DFT results

HSE06 run on NbHf3C2N2 (space group #160), same cell size and shape as Ti3NbC2N2 finished: calculated band gap = 0.00 eV
PBEsol run on Sn4SiGe3 (space group #160) finished: volume = 28.2 Å³ per atom
r²SCAN run on Ni4PtPd2Mn (space group #123) finished: transverse speed of sound in a polycrystal = 2.618 km/s, elastic Debye temperature = 373.0 K
rev-vdW-DF2 run on TiMnTe4 (space group C2/m) finished: volume = 26.0 Å³ per atom
r²SCAN run on SnSi7 (space group R-3m), on the lattice of GeSi7 finished: mean distance to the nearest neighbour = 2.336 Å, mean distance from the Sn site to its 4 nearest neighbours = 2.632 Å
MACE-MPA-0 (machine-learned potential) run on Ni3SrB (space group #74) finished: volume = 15.2 Å³ per atom
EAM (force field) run on Mg2ZrAu (space group I4/mmm) (remark: doubtful: it relaxed to a cell whose proportions differ from the given one's by over 8%; without LO-TO splitting) finished: highest zone-center phonon frequency = 314 cm⁻¹
r²SCAN run on MnPbC2O6 (space group #166) finished: volume = 12.2 Å³ per atom